| compound | space group | method | σ_abs/V for a small spherical nanoparticle in water at λ = 400–700 nm [μm²/μm³] | σ_abs/V for a small spherical nanoparticle in water at λ = 700–1350 nm [μm²/μm³] |
|---|---|---|---|---|
| Y8C3OS4 | R-3m | r²SCAN | 14 | 18 |
| La6Ru2Au | C2/m | r²SCAN | 15 | 5.0 |
| Ba2Au3Sn4Ge | P-4m2 | r²SCAN | 17 | 5.8 |
| La3Al | Pmmn | r²SCAN | 13 | 3.6 |
| bcc Co | - | r²SCAN | 17 | 2.3 |
| Sr4LaSe5 | I4/mmm | r2SCAN+rVV10 | 2.0 | 9.9 |
| Zr2V3W | R-3m | r²SCAN | 10 | 3.9 |
| La2Ga3Al5 | Ibam | r²SCAN | 11 | 4.1 |
| SmZn2 | Imma | r²SCAN | 22 | 5.9 |
| Heusler Au2ZrIn | Fm-3m | r²SCAN | 15 | 4.3 |
| Cu2PtAl | I-4m2 | r²SCAN | 25 | 3.5 |
| Ca3Ru | Cmcm | r2SCAN+rVV10 | 29 | 5.8 |
| CaTiPt2 | P4/mmm | r²SCAN | 20 | 4.9 |
| Ca4Au3Al | Pmm2 | r²SCAN | 37 | 6.2 |
| Ba2RhAg2 | C2/m | r²SCAN | 20 | 6.7 |
| La2Rh4PtSb3 | P-4m2 | r²SCAN | 18 | 6.0 |